Simulation summary

[PBE0-D3(BJ)/SMD//B3LYP-D4] the aqueous oxidation of the Si-Si bond of Si(SiH3)(CH3)(OH)-SiH3 (a cluster model of silicon with carbon) by peracetic acid, 3 further explicit waters, etchant at 1 mol/L, multistep oxidation (remark: this method missed its lab check; the change with temperature is unreliable): lg(k/s⁻¹) per bond from Eyring theory at 80 °C and c(etchant) = 1 mol/L = -3.7
[LC-ωPBE-D3(BJ)/SMD//B3LYP-D4] Si-Si bond oxidation by H₂O₂ in water (silicon cluster model SiHF₂-SiH₃), microsolvated by 3 additional H2O, c(etchant) = 1 mol/L, oxidation in multiple steps (remark: this method missed its lab check; the change with temperature is unreliable): lg(k/s⁻¹) per bond from Eyring theory at 80 °C and c(etchant) = 1 mol/L = 0.1